Within r2SCAN meta-GGA, As replacing Si at the (101) twin boundary in NiSi with the MnP structure (Si substitutional site, 2.6 Å off the boundary plane, 1 solute/1.01 nm²) (remark: not checked against measurements) is found to have a segregation energy relative to a substitutional site in bulk NiSi (negative = favorable segregation) of -0.09 eV.